We ran HISS on interstitial molecular O<sub>2</sub> in amorphous InGaZnO<sub>4</sub> quenched at 270 K/ps (remark: a learned potential made the glass; not checked against measurements, and a related check on crystals missed) and found that its standard deviation over sites beside voids of the effective correlation energy U is 0.41 eV.
We ran PBE0-D3(BJ) on r2SCAN+rVV10 geometries on the reaction Si-O + H2O → Si-OH + H-O of one molecule with one Si-O bond in densified vitreous SiO<sub>2</sub> (at one 1.62 Å bond picked as typical, with the attacked Si bonded to 4 O, and the leaving O to 2 Si at an angle of 137° to the bond) (remark: the glass is a bond-switching model) and found that its calculated zone-centre energy gap of the cell prior to the molecule's arrival is 8.19 eV and its calculated supercell band gap at Γ with the unreacted molecule nearby is 7.69 eV.